| crystal | space group | system | functional | remark | defect formation energy [eV] |
|---|---|---|---|---|---|
| MgZn2S3 | I-4m2 | neutral zinc-on-magnesium antisite defect, 30-atom supercell, referenced to the pure elements | PBEsol+D3(BJ) | doubtful: it includes the strain energy of another functional's geometry | 1.3 |
| In3Ga4P4As3 | R3m | neutral phosphorus vacancy defect (next to 3 Ga and 1 In), 42-atom supercell, referenced to the pure elements | DFT (PBEsol) | doubtful | 2.8 |
| PbCdSnS3 | P3m1 | neutral cadmium-on-tin antisite defect, 24-atom supercell, referenced to the pure elements | r2SCAN meta-GGA | - | -0.6 |
| Pd6NiCu | P4/mmm | neutral nickel-on-copper antisite defect, 32-atom supercell, referenced to the pure elements | DFT (PBEsol) | - | 0.4 |